First-principles data

Calculations on NaBiMgO4 (Imma) with HSE06 yield a calculated band gap of 2.49 eV.

With r²SCAN, we obtain for SiP2O7 (P63/m) a calculated band gap of 6.99 eV.

With r²SCAN+rVV10, we obtain for K3In5Se8 (P422) a calculated band gap of 2.05 eV.

Calculations on SrCaZnBiAs (Ima2) with HSE06 yield a calculated band gap of 0.66 eV.

Calculations on low-cristobalite aluminum phosphate with HSE06 yield a calculated band gap of 7.47 eV. As measured, AlPO4 (phase not stated) has an optical gap of 8.1 eV.

With HSE06, we obtain for Li$_{2}$TaSbO$_{6}$ (R3) a calculated band gap of 4.91 eV.

With r²SCAN, we obtain for Ag$_{2}$Sn (Pnma) a calculated band gap of 0.00 eV.

Calculations on Cs2NbO3F (Cm) with GW (G0W0@r²SCAN) yield a calculated band gap of 4.41 eV.